DFT results

Within DLPNO-CCSD(T)/CBS//B3LYP-D4 plus ωB97M-V/SMD solvation with no outer waters and a literature proton hydration energy, the H⁺-consuming complexation of aqueous [Hf(OH)4(H2O)2] by C2F3O2⁻ yielding [Hf(C2F3O2)(OH)3(H2O)2] and H2O (ligand, in any protonation state: trifluoroacetate) (remark: not checked against measurements, and ωB97M-V/SMD's mean absolute error on binding constants is 8.1 log units) is found to have a log K value for the reaction at 25 °C of 8.2.
Within r2SCAN-D4/SMD//B3LYP-D4 with no outer waters, the complexation of aqueous Ti(OH)4(H2O)2 by C7H6O3 to form Ti(C7H4O3)(OH)2(H2O)2 plus 2 H2O (ligand, in any protonation state: salicylate) (remark: not checked against measurements, and ωB97M-V/SMD's mean absolute error on binding constants is 8.1 log units) is found to have a log K value for the reaction at 25 °C of 7.0.
Within DLPNO-CCSD(T)/CBS//B3LYP-D4 plus ωB97M-V/SMD solvation with no outer waters, the aqueous equilibrium [TaO(OH)4(H2O)]⁻ + C4H6O6 ⇌ [Ta(C4H3O6)(OH)3]⁻ + 3 H2O (ligand, in any protonation state: L-tartrate) (remark: not checked against measurements, and ωB97M-V/SMD's mean absolute error on binding constants is 8.1 log units) is found to have a log K value for the reaction at 25 °C of 16.6.
the aqueous ligand substitution [TaO(OH)3(H2O)2] + NH2OH → [Ta(NH2O)(OH)4(H2O)] + H2O (ligand, in any protonation state: hydroxylamine) was studied in r2SCAN-D4/SMD//B3LYP-D4 with no outer waters (remark: not checked against measurements, and ωB97M-V/SMD's mean absolute error on binding constants is 8.1 log units), where its log K value for the reaction at 25 °C equals 7.5.